Simulation summary

Al$_{6}$NiCo$_{5}$ (P2/m) was studied in HSE06, where its D(E) averaged from about 0.4 eV below to about 0.4 eV above E$_{F}$ equals 0.304 states/eV per atom.
Within HISS, a Sb-on-Si substitution in Ga$_{5}$Ba$_{5}$Si (P$\bar{6}$m2) (sublattice concentration 1/4) (remark: doubtful) is found to have a D(E) averaged from about 0.4 eV below to about 0.4 eV above E$_{F}$ of 0.212 states/eV per atom.
ScCrO4 (I41/amd) was studied in LDA, where its D(E) averaged from about 0.4 eV below to about 0.4 eV above E$_{F}$ equals 0.417 states/eV per atom, its degree of spin polarisation around E$_{F}$ equals 80.87 % and its largest single-site spin moment (m$_{max}$) equals 0.806 μB.
A Cu-on-Ni substitution (site 3 of 3) in Ni$_{3}$Pt$_{3}$Fe$_{4}$Mn$_{2}$ (P4mm) (with 16.7% copper) was studied in PBEsol, where its D(E) averaged from about 0.4 eV below to about 0.4 eV above E$_{F}$ equals 0.937 states/eV per atom and its degree of spin polarisation around E$_{F}$ equals -30.25 %.
Within r2SCAN, In$_{5}$RuLa (P4/mmm) is found to have a D(E) averaged from about 0.4 eV below to about 0.4 eV above E$_{F}$ of 0.411 states/eV per atom.
Within PBEsol, a Zn-on-Al substitution (4-fold site) in Al$_{4}$PdSi (R$\bar{3}$m) (sublattice concentration 1/16) (remark: doubtful) is found to have a D(E) averaged from about 0.4 eV below to about 0.4 eV above E$_{F}$ of 0.343 states/eV per atom.
Within r2SCAN, a neutral Cr vacancy in CrCu$_{4}$Se$_{4}$ (I$\bar{4}$2m) (36-atom supercell) is found to have a D(E) averaged from about 0.4 eV below to about 0.4 eV above E$_{F}$ of 0.540 states/eV per atom, a degree of spin polarisation around E$_{F}$ of 35.90 %, a total magnetic moment per cell of 5.43 μB and a largest single-site spin moment (m$_{max}$) of 2.918 μB.
Ga substituting for B in Fe4CoB2Si (Fmmm) (1 in 8) was studied in HSE06, where its D(E) averaged from about 0.4 eV below to about 0.4 eV above E$_{F}$ equals 0.270 states/eV per atom, its degree of spin polarisation around E$_{F}$ equals -37.84 %, its total magnetic moment per cell equals 45.91 μB and its largest single-site spin moment (m$_{max}$) equals 2.850 μB.
IrGe$_{4}$ (C2/c) was studied in r²SCAN+SOC, where its D(E) averaged from about 0.4 eV below to about 0.4 eV above E$_{F}$ equals 0.306 states/eV per atom.
RuCuAl2 (Fm-3m) was studied in HSE06, where its D(E) averaged from about 0.4 eV below to about 0.4 eV above E$_{F}$ equals 0.331 states/eV per atom.
Within AM05, Ni$_{3}$Pt$_{3}$Ge$_{4}$ (Amm2) is found to have a D(E) averaged from about 0.4 eV below to about 0.4 eV above E$_{F}$ of 0.412 states/eV per atom.
A neutral Hg vacancy in Hg$_{2}$Ba (Imma) (24-atom supercell) was studied in PBEsol, where its D(E) averaged from about 0.4 eV below to about 0.4 eV above E$_{F}$ equals 0.731 states/eV per atom.